DFT results

[MACE-MPA-0 (machine-learned potential)] Sn2PdRuTa2 (space group I-42d): compression modulus = 178 GPa
[PBEsol] NiCdF4 (space group Cmmm): effective mass of electrons = 1.26 m0